Task: estimate the r2SCAN, for its lowest face result for Ca3Ge4 (#71).
Answer: surface energy 0.52 J/m² and work function 2.15 eV

Q: What does r²SCAN give for a (101)-oriented TiGeSi surface (#43)?
A: The surface energy is 1.74 J/m2.

Q: What does HSE06 give for MnGeO4 (Cmmm)?
A: The theoretical least direct gap is 3.00 eV and the theoretical band gap with spin-orbit coupling is 2.53 eV.

Task: estimate the r²SCAN result for a (0001)-oriented LiCu3 surface (#194) (remark: on the second side of (0001), C next to Cu, O to Cu and Li).
Answer: barrier to splitting gaseous CO2 in r2SCAN 0.11 eV, barrier to splitting adsorbed CO2 in r2SCAN 1.01 eV, transition-state energy for splitting CO2 in r2SCAN 0.11 eV and energy of CO2's fragments side by side in r2SCAN -0.02 eV

Q: What does r²SCAN give for Y4GeTe3 (#65)?
A: The bulk modulus is 64 GPa.

Q: What does r²SCAN give for interstitial He (He_i) in NaNbN2 (#33)?
A: The binding energy of one added He atom is -0.64 eV, the volume that one added He atom takes up is 4.7 Å³ and the change of the cell's net moment with one He atom added is 0.00 μB.

Q: What does r²SCAN give for the (111) surface of TiNb3WOsB4 (Pm)?
A: The surface energy is 3.27 J/m2.

Task: estimate the r²SCAN result for KCa2Ta3O10 (#14).
Answer: volume 13.8 Å³/atom

Q: What does r²SCAN give for NbMo4ReSi2 (#115)?
A: The net moment is 0.00 μB/atom.

Q: What does r²SCAN give for a (10-12)-oriented Ti6N5 surface (#193)?
A: The work function is 3.30 eV.

Task: estimate the RPBE result for a (100)-oriented Co28Ni surface (#217).
Answer: adsorption energy of H by RPBE -0.41 eV

Task: estimate the r²SCAN result for Ti4Mn2CoSn (#166).
Answer: net moment 0.32 μB/atom

Task: estimate the r²SCAN result for Nd3Ac5O12 (P3m1).
Answer: density 8.45 g/cm³ and energy above competing phases 17 meV/atom

Q: What does r²SCAN give for a (011)-oriented Ni2SiP5 surface (#12) (spin polarisation off)?
A: The surface energy is 1.02 J/m2.

Task: estimate the HSE06 result for Mg3Zn5Mo8O31(O2) (Pm).
Answer: theoretical band gap 4.58 eV

Q: What does r²SCAN give for HfW2B3 (#63)?
A: The density is 14.60 g/cm³, the energy above competing phases is 91 meV/atom, the cohesive energy is 7.39 eV/atom and the states at Fermi level is 0.29 per eV per atom.

Task: estimate the r²SCAN result for Pb2Ge(SeO3)4 (#14).
Answer: bulk modulus 42 GPa

Task: estimate the r²SCAN result for Zr8Pb3C7 (#187).
Answer: net moment 0.00 μB/atom

Q: What does r²SCAN give for LiMg4RhF12 (#4)?
A: The shear modulus is 39 GPa and the Young's modulus is 99 GPa.

Q: What does HSE06 give for SnGeO2F4 (#2)?
A: The energy of formation is -2.11 eV/atom.

Task: estimate the r²SCAN result for Cs2CaF4 (I4/mmm).
Answer: net moment 0.00 μB/atom

Q: What does r2SCAN+rVV10 give for Al4Cr5Se12 (#10)?
A: The volume is 22.3 Å³/atom.

Task: estimate the HSE06 result for DyZnAsO (#186) (remark: 4f moments left out).
Answer: net moment 0.00 μB/atom

Q: What does RPBE give for the (0001) surface of Ta5Au4C3 (R-3m) (remark: on the first side of (0001), next to Au)?
A: The barrier to splitting gaseous H2O in RPBE is 1.67 eV, the transition-state energy for splitting H2O in RPBE is 1.67 eV and the energy of H2O's fragments side by side in RPBE is 1.34 eV.

Q: What does r²SCAN give for LiCuAlBS4 (#7)?
A: The density-of-states mass of the electrons is 1.49 mₑ, the density-of-states mass of the holes is 5.33 mₑ, the electrons' least distance to the next band, among the states near their edge is 0.46 eV, the electron mass in the lightest direction is 0.62 mₑ, the electron mass in the heaviest direction is 4.45 mₑ and the distance from the electrons' edge to the other spin's is 0.00 eV.

Q: What does r²SCAN give for Ba4ZnO (Cmcm)?
A: The volume is 44.9 Å³/atom.

Q: What does r2SCAN+rVV10 give for a (010)-oriented Sc5HfN5 surface (#12)?
A: The work function is 2.39 eV.

Q: What does r²SCAN give for a (10-13)-oriented Mn3Co2As5 surface (#194)?
A: The surface energy is 1.11 J/m2.

Q: What does r2SCAN+rVV10 give for Bi4Si3S12 (#220)?
A: The density is 4.65 g/cm³, the energy above competing phases is 137 meV/atom and the cohesive energy is 3.68 eV/atom.

Task: estimate the r2SCAN+U result for Na2Ni2Mo3O12 (Pna21) (elements: metals).
Answer: energy of the cheapest swap of two unlike atoms 0.12 eV

Q: What does r2SCAN+rVV10 give for K2Zn(N3)N (#87)?
A: The net moment is 0.00 μB/atom.

Q: What does r²SCAN give for Hf2SnO5 (P21/c)?
A: The density is 8.30 g/cm³, the energy above competing phases is 30 meV/atom and the cohesive energy is 6.95 eV/atom.